Task: estimate the HISS result for an N dangling bond (backed by two Si) near the interface of SiO2 on Si3N4 (model 2) (in the amorphous Si3N4, 1.2 Å away from interface 2) (remark: one site in one model; the same calculation in HSE06 missed its lab check).
Answer: thermodynamic charge-state transition energy (0/-1) measured from the valence band top of amorphous Si3N4 2.13 eV